Computed values

| Formula | Symmetry | System | Theory | Average outward movement of the atoms coordinating the defect site [Å] | Largest displacement of a host atom [Å] |
|---|---|---|---|---|---|
| Mn₂LaGe₂ | I4/mmm, no. 139 | neutral Ge vacancy (VGe), 25-atom cell | GGA-PBE | -0.035 | 0.101 |